compound & system & theory & remark & ΔE‡ relative to the separated reactants [eV] & surface reaction barrier starting from the adsorbed state [eV] \\
\hline
pristine Mo(110) & reaction [C5H7O2]* + MoCp2H2 → H* + [C5H7O2]MoH(C5H5)2* (MoCp2H2 = bis(cyclopentadienyl)dihydridomolybdenum) at a full inhibitor layer of acetylacetone (enol) (bound by Hacac → C5H7O2* + ½ H2; 3.3 per nm²), less one molecule per cell,, surface cell area 1.54 nm² & rev-vdW-DF2//r2SCAN+rVV10 & not checked against measurements; from a constrained structure, not a true saddle & 4.46 & 5.15 \\